We ran harmonic transition-state theory on r²SCAN+rVV10//rev-vdW-DF2 on decomposition of adsorbed Co(CH2CHCH2)(CO)3 to adsorbed Co(CH2CHCH2)(CO)2 and adsorbed CO on Co/Si-terminated CoSi2(110) (remark: the same calculation in rev-vdW-DF2 missed its lab check on barriers; an adsorbed state has a lower form, perhaps behind a barrier; DFT didn't follow the whole path) and found that its log10 of the forward rate constant in s⁻¹ at 200 °C is 10.6, its log10 of the forward rate constant in s⁻¹ at 300 °C is 10.8 and its log10 of the forward rate constant in s⁻¹ at 400 °C is 10.9.

We ran harmonic transition-state theory on rev-vdW-DF2 on cyclo[CCH2CH2CHCHCH2CH2CH]* + * → cyclo[CCCH2CH2CHCHCH2CH2]* + H* over Ir(100) (remark: this method missed its lab check on barriers) and found that its log10 of the forward rate constant in s⁻¹ at 200 °C is 12.7, its log10 of the forward rate constant in s⁻¹ at 300 °C is 12.8, its log10 of the forward rate constant in s⁻¹ at 400 °C is 12.8 and its log₁₀(k_−1/s⁻¹), reverse step, per site with θ = 1 for each reacting adsorbate, T = 300 °C is 4.8.

We ran harmonic transition-state theory on RPBE//rev-vdW-DF2 on cod(ads) + O(ads) → cyclo[CCH2CH2CHCHCH2CH2CH](ads) + OH(ads) on Rh(100) (cod: 1,5-cyclooctadiene) and found that its log10 k_fwd (s⁻¹ per site, unit coverages) at 200 °C is 3.8, its log10 k_fwd (s⁻¹ per site, unit coverages) at 300 °C is 5.3, its log10 k_fwd (s⁻¹ per site, unit coverages) at 400 °C is 6.4 and its log₁₀(k_−1/s⁻¹), reverse step, per site with θ = 1 for each reacting adsorbate, T = 300 °C is 2.6.

When the reaction SiHCl3* → SiCl3* + H* on Ni-terminated δ-Ni2Si(100) (axes b < a < c) precovered with 5.7 CO per nm² (1.05 nm² surface supercell) is calculated with harmonic transition-state theory on optB88-vdW//rev-vdW-DF2 (remark: the same calculation in rev-vdW-DF2 missed its lab check on clean surfaces' barriers; the layer rearranges into a higher form than its reference, and a lower one may exist; it may split as it lands; may be too fast, as any rise to the separated fragments isn't counted), the log10 of the forward rate constant in s⁻¹ at 200 °C is 12.1, the log10 of the forward rate constant in s⁻¹ at 300 °C is 12.4 and the log10 of the forward rate constant in s⁻¹ at 400 °C is 12.5.